First-principles data

formula; space group; functional; average volume per atom [Å³ per atom]
tetragonal Cu3VZn2; No. 123; DFT-r2SCAN; 12.6